DFT results

[r²SCAN+rVV10] α-cristobalite SiO2(101) with 4.9 single silanols per nm², reaction O-AlEt2* → O-Al(CH2CH2)* + C2H6 (hydrogen transfer between ligands; following O-H* + AlEt3 → O-AlEt2* + C2H6; the grafted Al is bonded to one O and one OH of the surface), 1.63 nm² cell: d(Al-C) of the new bond, product = 1.89 Å
[PBE0-D3(BJ)/SMD//B3LYP-D4 with 12 explicit outer waters] conversion of [Sr(H2O)9]²⁺ to dissolved [Sr(C2H6O7P2)(H2O)5] in water with uptake of one C2H6O7P2²⁻ and loss of 4 H2O, ligand, in any protonation state: 1-hydroxyethane-1,1-diphosphonate (remark: the same calculation in ωB97M-V/SMD missed its lab check; the method's mean absolute error on like measurements is 2.2 log units): base-10 logarithm of the binding constant K at 25 °C = 5.7
[binary-encounter-Bethe (BEB) theory on Hartree-Fock orbitals with an ωB97M-V threshold] gaseous Pt(C2H4)(CO)2, name: dicarbonyl(ethylene)platinum (remark: not checked against measurements; Hartree-Fock's electronic state may differ from DFT's): peak electron-impact TICS = 15.8 Å², electron energy at the peak of the ionisation cross section = 84 eV
[r²SCAN+rVV10] clean AlN(10-10) surface with an adsorbed Ru_4 cluster, lowest in energy among the heaped or upright isomers (remark: its magnetic state differs between methods): shortest Ru-Ru internuclear distance in the cluster = 2.24 Å, shortest distance to a surface N atom = 2.17 Å, qB(cluster) = -0.48 e, Hirshfeld net spin population N↑ − N↓ of the cluster = 5.9 μB, cluster–substrate binding energy excluding the relaxation of the detached cluster (positive = bound) = 7.40 eV
[HSE06-D3//r²SCAN+rVV10] BF3 adsorbed on bare rutile TiO2(110), coverage 0.87 per nm², reacted: split into BF2 (on O) and F (on Ti), 1 B-F bond opened (remark: not checked against measurements; depends on the slab's thickness; other products may be lower): reactive adsorption energy relative to the gas-phase molecule (negative = exothermic) = -1.47 eV
[DD-PBE0] O_i in a-In-Ga-Zn-O (In:Ga:Zn = 3:1:1), at a site where it rests at charge 0 as a peroxide ion, with O bonded to Zn at 1.96 Å, In at 2.22 Å, In at 2.26 Å, and O bonded to Ga at 2.03 Å, Zn at 2.05 Å, In at 2.59 Å, Fermi level at the conduction band minimum, against ½O2 (remark: a learned potential made the glass; not checked against measurements, and a related check on crystals missed; a single hole may be bound too weakly; one site in one model; a lower form of another sort isn't counted): defect formation energy E^f[X^q] for q = -1 = 0.07 eV
[transition-state theory on optB88-vdW//r²SCAN+rVV10 (no better than guessing on published processes)] TiN(111) with a full O layer on the sites of the next N layer and one third of the O terminated by H, versus amorphous SiO2 (4.1 OH/nm²), initial uptake of HfI4 with no inhibitor, partial pressure of the precursor: 10 Pa (remark: r2SCAN+rVV10 missed its lab check on sticking probabilities; first steps on ideal surfaces, not a film's selectivity; one patch of a glass that a learned potential made; the reference surface relaxed to a lower form; the slab has a lower form; this approach missed its lab check on selectivity): log10 of the uptake rate on oxidised TiN over that on SiO2 at 150 °C = 0.0, log10 of the uptake rate on oxidised TiN over that on SiO2 at 250 °C = 0.0, log10 of the uptake rate on oxidised TiN over that on SiO2 at 350 °C = 0.0
[transition-state theory on HSE06-D3(BJ)//r²SCAN+rVV10] otherwise uncovered silicon (001) surface with 2×1 periodicity, reaction BH* → B* + H* (decomposition of an adsorbed fragment; the group's H moves to a surface Si atom that is bonded to its site) bridging neighbouring atoms of two dimers in one row (Si and Si), surface supercell of 2.36 nm² (remark: r2SCAN+rVV10 missed its lab check on barriers; a higher saddle may lie on the way; a spin crossing wasn't calculated; a state with two lone dangling bonds may have a lower, spin-polarized form; its electronic state is in doubt; the surface rearranged as it relaxed): log k (base 10, s⁻¹), 400 °C = -2.2, log k (base 10, s⁻¹), 600 °C = 1.5, log k (base 10, s⁻¹), 800 °C = 3.8, log k (base 10, s⁻¹), 1000 °C = 5.4